PBEsol gives a single Ga adatom on monolayer h-BN (remark: the same calculation in r2SCAN+rVV10 missed its lab check on metal adatoms) an atomic adsorption energy with respect to the isolated atom (negative means binding) of -0.308 eV. optB88-vdW//rev-vdW-DF2 predicts that the step RuCl2(CO)3(ad) + Al(ad) → RuCl(CO)3(ad) + AlCl(ad) on the Al/Ru termination of RuAl(110) (remark: this method puts whole depositions too far uphill) has a ΔE_rxn (species adsorbed separately) of -1.07 eV. r2SCAN ΔSCF on r2SCAN+rVV10 geometries predicts that a C atom (in CH3; bonded to 3 H, and to 3 W of the surface) of reacted SiMe3(NHSiMe3) (split into C5H16NSi2 (on W) and CH3 (on W)) on clean W(110) surface (adsorption density 0.88 nm⁻²) (remark: not checked against measurements; other products may be lower) has a core-level C 1s binding-energy shift (relative to C bonded to 3 H and Si in gaseous SiMe3(NHSiMe3), after adding the adsorbate-free surface's work function) of -0.27 eV. harmonic transition-state theory on optB88-vdW//rev-vdW-DF2 gives bond cleavage in CH3CH2OH* to yield CH3CH2O* and H* on Mo(110) with an acetylacetonate adlayer of 2.3 ligands nm⁻² (1.75 nm² cell, acac: acetylacetonate) (remark: the same calculation in rev-vdW-DF2 missed its lab check on clean surfaces' barriers; the layer has a lower arrangement that the search missed; the barrier may be too high, as the path starts above the reactants' lowest state) a log10 of the rate constant of the forward reaction in s⁻¹ at 200 °C of 8.2, a log10 of the rate constant of the forward reaction in s⁻¹ at 300 °C of 9.1, a log10 of the rate constant of the forward reaction in s⁻¹ at 400 °C of 9.7 and a log10 of the reverse rate coefficient in s⁻¹ per surface site at 300 °C, for unit coverages of the reacting species of -3.8. CCSD(T)//ωB97X-D3(BJ) gives the gas-phase dissociative electron attachment e⁻ + AlCl2(OCH2CF3) → AlCl2 + OCH2CF3⁻ (remark: not checked against measurements) a 0 K thermochemical threshold energy of 2.62 eV. r2SCAN ΔSCF predicts that a Mo atom (bonded to 1 C at 2.20 Å, 1 Si at 2.58 Å and 8 Mo at 2.58 to 3.19 Å; bonded to the added C; in the electrode's outer plane) at C on O's site (1.4 Å outside the electrode's outer plane) in a stack of amorphous SiO2 between Mo(110) electrodes with 1.8 more O per nm² (remark: atoms' shifts narrowly missed their lab check; one small model of the interface; the stack has a lower, rebuilt form) has a Fermi-level-referenced Mo 3d5/2 binding energy (calibrated with one measured line) of 227.77 eV and a ΔBE of Mo 3d (reference: mean line inside the electrode, defect absent) of -0.30 eV. r2SCAN+rVV10//rev-vdW-DF2 predicts that the reaction PtCl2(CO)2* → PtCl(CO)2* + Cl* on Si-terminated PtSi(011) (axes b < a < c) precovered with 15.8 Si per nm² (lateral cell area: 1.58 nm²) (remark: the same calculation in rev-vdW-DF2 missed its lab check on clean surfaces' barriers; the barrier may be too high, as the path starts above the reactants' lowest state; the saddle has no imaginary mode on a rigid slab; the search may have missed a lower arrangement of the layer; the saddle is mainly another motion than the bond's breaking) has a transition-state level on the energy profile, with the gas-phase reactant as zero of -1.04 eV. HSE06 gives a Pd-for-Al substitution in InAl7N8 (space group Cm, monoclinic) (alloy with ordered site occupancy, 2a crystallographic site with 4 adjacent nitrogen atoms, 1.91 Å away on average, μ_i set to the energy per atom of each pure element) (remark: a hybrid suits this metal reservoir poorly; not checked against measurements) an E_form at the VBM (q = -3) of 16.33 eV. r2SCAN ΔSCF on r2SCAN+rVV10 geometries predicts that an O atom (bonded to 2 Ge of the surface) of reacted N2O (split into N2 (with no bond to the surface) and O (on Ge)) on Ge(100)(2×1) with 0.5 ML OH and 0.5 ML H paired on each dimer, with OH confined to one side of the row (adsorption density 0.78 nm⁻²) (remark: not checked against measurements; other products may be lower) has an O 1s core-electron binding energy shift (ΔCEBE) relative to O bound to N in an isolated N2O molecule of -6.93 eV, an O 1s binding-energy shift excluding final-state relaxation, relative to O bound to N in gaseous N2O of -2.81 eV and a final-state term of ΔBE(O 1s) vs. gas-phase N2O (reference O bonded to N) of -4.12 eV. HSE06 gives Zn on Si's site near the interface of pseudomorphic Si0.75Ge0.25 on Si(001) (2.0 Å into the Si from interface 1, at a site bonded to 4 Si) (remark: one site in one model; a charge may be bound only by the small cell; this method missed its lab check) an effective correlation energy U for defect charge q = 0 of 0.24 eV. r2SCAN+rVV10 predicts that the band of the rock of CH2 bonded to C and N (mixed with the skeletal bend at CH2 bonded to two C; the 4th highest in wavenumber of 4 such; one mode per cell) at the reacting site after the step O-H* + SiMe3(NC4H8) → O-SiMe2(NC4H8)* + CH4 on α-cristobalite SiO2(101) surface with 4.9 single silanol groups per nm² (A_cell = 1.6 nm²) (remark: such values missed their lab check in r2SCAN+rVV10; the product may have lower forms) has a band position (harmonic approximation) of 647 1/cm and a vibrational wavenumber in the harmonic approximation with hydrogen exchanged for deuterium of 536 1/cm. r2SCAN+rVV10 gives the band of the bend of CH bonded to two C and Ir (mixed with the C-C stretch of CH bonded to two C and Ir; skeletal bend at CH bonded to two C and Ir; the 5th highest in wavenumber of 6 such; one mode per cell) at the reacting site after the step Pt(MeCp)Me3 → Pt(MeCp)Me2* + Me* on bare Ir(111) (1.0 nm² cell) (remark: such values missed their lab check in r2SCAN+rVV10; other bonds also changed, which the equation doesn't show; the product may have lower forms) a band position (harmonic approximation) of 698 1/cm. r2SCAN predicts that an added fluorine atom in amorphous Ru50Ta50 (average over structural models, each at its lowest-energy site) (remark: a learned potential made the glass) has a nearest-neighbour count of F of 3.7. HISS predicts that interstitial O near the interface of SiO2 on 4H-SiC(11-20) (1.4 Å into the 4H-SiC from interface 1, bonded to 2 Si at charge +2, bonded to 3 Si at charge -2) (remark: one site in one model; shallow levels aren't counted; includes a wider rearrangement of the stack; its rebonding leaves an atom further out short of a bond; the defect moves or rebonds away from this site) has a thermodynamically stable charge state with E_F at the 4H-SiC valence band maximum of 2 e and a thermodynamically stable charge state with the Fermi level at the 4H-SiC CBM of 0.00 e. r2SCAN predicts that the Cd–P complex (Cd_In–P_In) in zinc blende InP (space group F-43m, cubic) (charge -1, C1 symmetry, local vibrational mode: the 7th highest of 10, mostly of atoms other than the defect's P, in a phonon gap) has a fraction of the mode's kinetic energy on one P atom 2.26 Å from the defect P atom of 0.48, a fraction of the mode's kinetic energy on one P atom 2.28 Å from the defect P atom of 0.20, a fraction of the mode's kinetic energy on one P atom 2.23 Å from the defect P atom of 0.12 and a kinetic energy fraction of the mode localized on an In atom near the defect of 0.07. rev-vdW-DF2 predicts that Pt(MeCp)Me3 adsorbed on Ru(0001), with a quarter layer of O in hcp hollows (2×2) (coverage 0.99 per nm², intact) (remark: not checked against measurements; partly dissociated, with a bond stretched by over 18%) has a ΔE_ads (negative means binding) of -1.27 eV. RPBE on r2SCAN geometries predicts that P_Ta substitutional defect in amorphous Ta75Si25 (averaged over sites) (remark: not checked against measurements; a learned potential made the glass) has an E_sub (vs. bulk P and bulk Ta) of -0.11 eV. optB88-vdW//rev-vdW-DF2 gives the reaction Hf(N(CH3)2)Cp(NH)* + H* → HfCp(NH)* + HN(CH3)2* on Hf/N-terminated HfN(100) (remark: the same calculation in rev-vdW-DF2 missed its lab check; a lower minimum lies just before the saddle) a barrier height from the separately adsorbed reactants of 2.06 eV. TASK on r2SCAN+rVV10 geometries predicts that S-site-doped 2H-WS2 (P63/mmc) with an atomic ratio Se/(S + Se) of 1% (3.7×10²⁰ cm⁻³) (bulk layered host at its undoped r2SCAN+rVV10 lattice constants, regularly spaced neutral dopants, without spin-orbit effects) (remark: not checked against measurements) has a folding-corrected conduction band slope dE/dk relative to the undoped band's, at the energy one electron per dopant would fill up to of 1.01, a conduction-band unfolding weight at the nominal Fermi energy for one electron per impurity of 100 %, a Se-projected weight of the conduction band at the E_F expected for one electron per dopant of 0.4 % and a contribution of the replaced host atom to the conduction band before doping, at the Fermi level for one electron per dopant of 0.3 %. HSE06 gives migration of the Br interstitial in ZrSiO4 (space group I41/amd, tetragonal) (path: the lowest for long-range travel along one line, charge +1) (remark: a rival form or path lies close; not checked against measurements) a minimum eigenvalue of ΔP_ij = P_ij(saddle) − ⟨P_ij(ground state)⟩, averaged over orientations, P being the elastic dipole tensor (positive for expansion) of -7.0 eV, an intermediate principal value of the saddle-point elastic dipole tensor relative to the orientation-averaged ground state (positive = expansive) of 0.1 eV and a largest eigenvalue of ΔP_ij = P_ij(saddle) − ⟨P_ij(ground state)⟩ averaged over orientations (positive for lattice expansion) of 20.1 eV. HSE06 ΔSCF predicts that an O atom (bonded to 3 Zr at 2.00 to 2.14 Å; 2.8 Å from the defect's centre; 4.2 Å into the amorphous ZrO2 from the interface) at an O vacancy (charge 0; 5.6 Å into the amorphous ZrO2 from the interface) in a stack of amorphous ZrO2/amorphous Al2O3 heterostructure (remark: atoms' shifts narrowly missed their lab check; one small model of the interface) has an O 1s chemical shift from the average binding energy in the bulk-like region of the amorphous ZrO2 in the absence of the defect of -0.40 eV. LAK on r2SCAN geometries gives an O atom (bonded to 3 Ga; 2.85 Å from the defect) at interstitial H (charge -1; as a hydroxyl; nearest metals Ga at 2.4 Å, Ga at 2.5 Å, Ga at 2.7 Å, Ga at 3.3 Å and Ga at 3.3 Å) in glassy Ga2O3 (remark: such values missed their lab check; a learned potential made the glass; metals trap two of the electrons; includes a lasting rearrangement of the glass) a C_Q(¹⁷O) of 6.00 MHz. r2SCAN+rVV10 predicts that a free-standing (0001) film of 4 cation layers cut from hexagonal (P-3m1) La2O3 (indexed on a 3.9 × 3.9 × 6.1 Å cell, 2×2 cell, with 1 × (O replaced by 2 Cl) on each face per 53 Å² cell) (remark: not checked against measurements; the film left that phase as it relaxed, and what it became depends on the search) has an excess energy normalised to surface area, averaged over both sides, taking the crystal and free HCl and H2O at 0 K as zero of 0.152 J m⁻², an energy relative to the bulk hexagonal (P-3m1) phase and free HCl and H2O at 0 K of 63.5 meV per cation, a reaction energy relative to the bare film per O replaced by 2 Cl, consuming HCl and releasing H2O (negative if favorable) of -2.738 eV and a size of the vacuum-level shift from one face to the other of 0.00 eV. HSE06 ΔSCF predicts that a Si atom (bonded to 3 O at 1.62 to 1.68 Å and 1 N at 1.75 Å; 4.4 Å from the defect's centre; 2.8 Å into the amorphous Si4O5N2 from the other interface) at interstitial H (charge +1; 4.9 Å into the amorphous Si4O5N2 from the interface) in a stack of Si4O5N2/Si(001) interface (remark: atoms' shifts narrowly missed their lab check; one small model of the interface; the frozen core made Si's shifts 12% too large in test molecules) has a Si 2p chemical shift relative to the same atom in the absence of the defect of 0.43 eV.